LaYTe₃ (Cmcm)
functional: r2SCAN+rVV10
Pugh ratio (K/G): 2.40
speed of sound (longitudinal): 3.69 km/s
transverse sound velocity: 1.91 km/s
average elastic wave velocity v_m: 2.14 km/s
θ_D: 197 K
minimum lattice thermal conductivity κ_min: 0.40 W/m·K

YbCo₂Ge₂ (I4/mmm)
functional: DFT-r2SCAN
remark: metallic, and in good metals electrons carry most of the heat
Pugh ratio (K/G): 1.33
speed of sound (longitudinal): 4.63 km/s
transverse sound velocity: 2.84 km/s
average elastic wave velocity v_m: 3.13 km/s
θ_D: 374 K
minimum lattice thermal conductivity κ_min: 0.92 W/m·K